First-principles data

Calculations on W on the Ta site (WTa) in tetragonal Ta₄AlSi [I422] (substituted fraction x = 1/16) with r2SCAN+SOC yield a density of states within about 0.4 eV of the Fermi energy of 0.539 states/eV per atom.

Calculations on trigonal AgMnSe₂ [P3̄m1] with LDA yield a density of states within about 0.4 eV of the Fermi energy of 0.404 states/eV per atom, a degree of spin polarisation around EF of 78.76 % and a largest single-site spin moment (m_max) of 4.205 μB.

With PBEsol, we obtain for Zn on the Pd site (ZnPd) in orthorhombic HfPd [Cmcm] (substituted fraction x = 1/12) a density of states within about 0.4 eV of the Fermi energy of 0.786 states/eV per atom.

With PBEsol, we obtain for Re on the vanadium site (Re_V) in trigonal CV₂ [P3̄m1] (substituted fraction x = 1/18) a density of states within about 0.4 eV of the Fermi energy of 0.579 states/eV per atom.

With optB88-vdW, we obtain for a neutral Sb-on-Ir antisite (next to 6 La and 3 Sb) in LaIrSb [P31m] (27-atom cell) a density of states within about 0.4 eV of the Fermi energy of 0.493 states/eV per atom.

Calculations on a neutral Mg interstitial (Mgᵢ) in trigonal MgZr₆Bi₂ [P31m] (simulation box of 27 atoms) with HSE06 yield a density of states within about 0.4 eV of the Fermi energy of 0.539 states/eV per atom.

Calculations on Pb on the Pd site (PbPd) in trigonal Pd₂TeSe₆ [P3̄1m] (substituted fraction x = 1/6) with r2SCAN yield a density of states within about 0.4 eV of the Fermi energy of 0.402 states/eV per atom.

Calculations on Li on the Ta site (LiTa) in rhombohedral TaS₂ [R3̄m] (substituted fraction x = 1/8) with BEEF-vdW (remark: doubtful) yield a density of states within about 0.4 eV of the Fermi energy of 0.343 states/eV per atom.

With r2SCAN, we obtain for NiAuSn6 [C2/m] a density of states within about 0.4 eV of the Fermi energy of 0.477 states/eV per atom.

Calculations on Cd2InVAs4 [I-4] with LDA yield a density of states within about 0.4 eV of the Fermi energy of 0.295 states/eV per atom.

Calculations on Ga on the Al site (GaAl) (next to 6 Al and 6 Rh) in hexagonal Rh₂Al₅ [P6₃/mmc] (substituted fraction x = 1/20) with HSE06 yield a density of states within about 0.4 eV of the Fermi energy of 0.116 states/eV per atom.

Calculations on hexagonal CaY₂Ag₆ [P6/mmm] with r2SCAN yield a density of states within about 0.4 eV of the Fermi energy of 0.567 states/eV per atom.

Calculations on Mn on the Ta site (MnTa) (site 1 of 4) in triclinic ordered Ta₁.₆Nb₀.₄C [P1̄] (substituted fraction x = 1/16) with r2SCAN yield a density of states within about 0.4 eV of the Fermi energy of 0.302 states/eV per atom, a degree of spin polarisation around EF of 11.95 %, a total spin moment per cell of 2.799 μB and a largest single-site spin moment (m_max) of 3.124 μB.

Calculations on TiMo3Si2C6 [P3m1] with r2SCAN yield a density of states within about 0.4 eV of the Fermi energy of 0.415 states/eV per atom.

With r2SCAN, we obtain for PtPd3Se8 [C2/m] a density of states within about 0.4 eV of the Fermi energy of 0.344 states/eV per atom.

With r2SCAN+rVV10, we obtain for Fe on the Pt site (FePt) (site 1 of 4) in monoclinic CoPt₄Ni₃Si₈ [Pm] (substituted fraction x = 1/8) a density of states within about 0.4 eV of the Fermi energy of 0.256 states/eV per atom.